First-principles data

r²SCAN+rVV10 gives Sr2ZnSbP (Cmc21) an a-axis hole effective mass of 0.11 m_e, a hole effective mass along [010] of 0.59 m_e and a hole effective mass along the c axis of 0.67 m_e.
r²SCAN predicts that Li2DyTmSe4 (P2/m) has a hole effective mass perpendicular to the bc plane of 0.37 m_e, a hole effective mass along [010] of 1.8 m_e and a hole effective mass along the c axis of 1.8 m_e.
r²SCAN+rVV10 predicts that Cs2PtBr4 (P4/mmm) has a mh (∥ ab) of 14 m_e and a hole effective mass along the c axis of 6.0 m_e.
r²SCAN+rVV10 predicts that C6H18N16O6 (P-1) has a hole effective mass mh* at 18° from [100] of 3.1 m_e and a hole mass 10° off [1−10] of 8.1 m_e.
r²SCAN+rVV10 gives C23H27BrO4 (P1) an a-axis hole effective mass of 4.4 m_e and an effective mass of holes at 20° to the b-axis of 23 m_e.
r²SCAN predicts that Ce6TiSi2S14 (P3) has a mh (∥ ab) of 14 m_e and a hole effective mass along the c axis of 5.2 m_e.
r²SCAN predicts that CuNiSbSe3 (P212121) has an a-axis hole effective mass of 0.61 m_e, a hole effective mass along the c axis of 0.98 m_e and a hole effective mass along [010] of 1.3 m_e.
r²SCAN+rVV10 predicts that C34H20 (C2) has a hole mass 3° off the c-axis of 2.2 m_e, a mh at 3° to the (100) plane normal of 2.9 m_e and a hole effective mass along [010] of 26 m_e.